Simulation summary

TASK gives an oxygen vacancy near the a-SiO2/β-Ga2O3(-201) interface (1.0 Å into the β-Ga2O3 from interface 1, at a site bonded to 3 Ga + 1 Si) (remark: one site in one model; a metastable level in HSE06; the same calculation in HSE06 missed its lab check) a transition level above valence band of β-Ga2O3 (+1/0) of 2.67 eV.
HISS gives interstitial O near the β-Ga2O3(-201)/a-Al2O3 interface (0.7 Å into the β-Ga2O3 from interface 1, bonded to 3 Ga at charge +1, bonded to 3 Ga at charge -2) (remark: one site in one model; a metastable level in HSE06; the defect moves or rebonds away from this site; its depth differs with its charge; the same calculation in HSE06 missed its lab check) a transition level above valence band of β-Ga2O3 (0/-1) of 4.83 eV.